Formula, Symmetry, Functional, Remark, Result
CuMnAs (100)/Ag3PS4 (010) junction, -, r2SCAN+rVV10, -, minimum distance across the interface d_min 2.31 angstrom; interfacial dipole energy -0.962 eV
"Au (111)/AgScO2 (0001) junction, coincidence cell 2", -, r2SCAN+rVV10, -, minimum distance across the interface d_min 2.73 angstrom; interfacial dipole energy 1.51 eV
ordered PbTe0.8Se0.2, "I4/mmm, no. 139", r2SCAN+rVV10, -, K_0 46 GPa
P4/mmm MnPt(110) on Fd-3m La2Zr2O7(110), -, r2SCAN+rVV10, -, minimum distance across the interface d_min 1.95 angstrom; interfacial dipole energy 1.67 eV
NbAu2 (10-10)/GdVO4 (100) junction, -, r2SCAN+rVV10, this method failed a lab check: work of separation, work of interfacial separation 2.04 J/m²
R-3 MgTiO3(0001) on Pnnm OsP2(010), -, r2SCAN+rVV10, -, work of interfacial separation 0.537 J/m²; minimum distance across the interface d_min 2.60 angstrom; interfacial dipole energy -0.805 eV
"LaMg2 (111)/TaMoN (001) junction, coincidence cell 2", -, r2SCAN+rVV10, -, work of interfacial separation 2.02 J/m²; minimum distance across the interface d_min 2.22 angstrom; work function difference (film minus the substrate) 0.397 eV
P-3m1 Sb2Te(0001) on F-43m ZnTe(111)B, -, r2SCAN+rVV10 with HSE06 band edges, this method failed a lab check: a barrier's change between two metals on one substrate, Schottky barrier to the conduction band 0.522 eV; Schottky barrier to the valence band 1.51 eV
Sn (110)/SrBiO3 (10-1) junction, -, r2SCAN+rVV10, this method failed a lab check: work of separation, work of interfacial separation 1.72 J/m²
Ir (111) on a Si-terminated La2SiO5 (010) substrate, -, r2SCAN+rVV10 with HSE06 band edges, -, Schottky barrier to the conduction band 2.93 eV
P6/mmm YSi2(10-11) on Cmc21 Zn2PN3(100), -, r2SCAN+rVV10, this method failed a lab check: work of separation, work of interfacial separation 1.48 J/m²
Ba2HfS4 (110)/tetragonal GeO2 (110) junction, -, r2SCAN+rVV10, -, work of interfacial separation 1.22 J/m²; minimum distance across the interface d_min 2.10 angstrom; interfacial dipole energy -1.35 eV
R-3m KSmS2(0001) on R-3c Al2O3(0001), -, r2SCAN+rVV10, -, work of interfacial separation 0.714 J/m²; minimum distance across the interface d_min 2.48 angstrom; interfacial dipole energy -2.36 eV
Gd3GaO6 (110)/GeS (001), -, r2SCAN+rVV10 with HSE06 band edges, 4f levels left out, barrier height for holes going from the film to the substrate -2.54 eV; barrier height for electrons going from the substrate to the film 1.10 eV
1L-phosphorene in contact with Bi (0001), -, r2SCAN+rVV10, -, energy per unit area to separate the interface into unrelaxed slabs 0.355 J/m²; equilibrium interlayer distance d_eq 3.24 angstrom; work function Φ of the contact 4.13 eV; sheet-induced vacuum level shift 0.369 eV
phi-AgIn2, "I4/mcm, no. 140", DFT (r2SCAN), -, elastic shear modulus 19 GPa; Young's modulus 51 GPa